First-principles data

With r2SCAN, we obtain for RhPt4 (space group I4/m) (remark: doubtful: the average over energy may be far from the value at the Fermi level itself, and can even change the other way) an electronic DOS in a window of about ±0.4 eV centered on the Fermi energy of 1.538 states/eV per atom.
Calculations on the point defect Sc_Ti in ordered Hf0.8Ti0.2C (space group I4/m) (1 in every 4 substituted) with r2SCAN yield an electronic DOS in a window of about ±0.4 eV centered on the Fermi energy of 0.148 states/eV per atom.